First-principles data

Within DFT (r2SCAN), niobium interstitial in amorphous TaN (relaxed from the largest voids, site-averaged) (remark: this method missed its lab check; a learned potential made the glass; other atoms move most in some hops; single hops understate the barrier to diffusion) is found to have a barrier of the easiest single hop of 2.30 eV and a solution energy at the easiest hop's saddle (against bulk Nb) of 2.55 eV.